First-principles data

We ran r²SCAN+rVV10 on CHF3 adsorbed on the amorphous HfO2 surface carrying 6.7 OH per square nanometre (intact molecule, surface coverage 0.84 nm^-2) (remark: one small patch, and a learned potential made the glass) and found that its closest bonding distance of adsorbate F to surface Hf is 2.69 Å, its largest C-F bond length change upon adsorption is 0.023 Å and its largest C-H bond length change upon adsorption is -0.002 Å.